DFT results

crystal	space group	case	theory	remark	result
HfSi2	Cmcm, #63	C49 structure, axes c < a < b, in tension along [100], other stresses relaxed	r2SCAN	past the first instability in r2SCAN	distance between the Si-Si neighbours that the load stretches most (at 12.5% tensile strain) 2.711 Å; distance between the Si-Si neighbours that the load stretches most (at 15% tensile strain) 2.740 Å; distance between the Si-Si neighbours that the load stretches most (at 17.5% tensile strain) 2.769 Å; distance between the Si-Si neighbours that the load stretches most (at 20% tensile strain) 2.799 Å; distance between the Si-Si neighbours that the load stretches most (at 22.5% tensile strain) 2.834 Å; distance between the Si-Si neighbours that the load stretches most (at 23.8% tensile strain) 2.852 Å
alpha-quartz SiO2	P3221	Hf on Si's site next to Zr on Si's site, charge -1, spin 1/2, about C1 symmetry, nucleus: O with 1 Hf at 1.92 Å and 1 Zr at 1.98 Å, 1.98 Å from the atom with the most spin	PBEsol on HSE06 geometries	a lower, rearranged state exists	isotropic ¹⁷O hyperfine coupling a -3.82 MHz; axial ¹⁷O hyperfine coupling b (A∥ = a + 2b) -8.88 MHz; net spin on the atom (in its Voronoi cell) 0.079 electrons